[r2SCAN] delta-tantalum nitride, dilute Si dopant: change of volume by one atom of Si on N's site = 11.8 Å³